DFT results

r2SCAN run on CoGa (space group R-3m) finished: C33 = 369.7 GPa, C44 = 75.91 GPa, ω_max(Γ) of the simulation cell = 262.9 cm⁻¹, ν_H = 0.310, longitudinal sound velocity v_l (polycrystalline) = 5.858 km s⁻¹, transverse acoustic velocity v_T in polycrystalline form = 3.074 km s⁻¹
PBEsol run on CdPb3Sn2S6 (space group Pm), under an applied pressure of 3 GPa finished: cell parameter a = 5.731 Å, cell length b = 3.994 Å, c-axis lattice parameter = 12.06 Å, volumetric mass density = 6.998 g/cm³, average nearest-neighbor distance = 2.775 Å